Computed values

We ran ωB97M-V//ωB97X-D3(BJ) on gaseous Nb(NMe2)2 (name: bis(dimethylamido)niobium) and found that its Nb 5s component of the MO hosting the attached electron after geometry relaxation of the anion is 63 %, its Nb 4d component of the MO hosting the attached electron after geometry relaxation of the anion is 25 %, its proportion of the additional electron's orbital in the relaxed negative ion not described by the free atoms' occupied shells is 7 % and its root-mean-square (RMS) radius of the orbital occupied by the extra electron in the geometry-optimized anion is 2.9 Å.

When gaseous NbOF (name: fluorooxoniobium) is calculated with ωB97M-V//ωB97X-D3(BJ) (remark: a ground state's spin is unsure), the Nb 5s component of the MO hosting the attached electron after geometry relaxation of the anion is 42 %, the Nb 4d component of the MO hosting the attached electron after geometry relaxation of the anion is 36 %, the O 2p component of the MO hosting the attached electron after geometry relaxation of the anion is 4 %, the proportion of the additional electron's orbital in the relaxed negative ion not described by the free atoms' occupied shells is 16 % and the root-mean-square (RMS) radius of the orbital occupied by the extra electron in the geometry-optimized anion is 1.9 Å.